Computed values

| compound | symmetry | functional | calculated direct band gap [eV] |
|---|---|---|---|
| Ba2SrWO6 | C2/m | WC | 2.986 |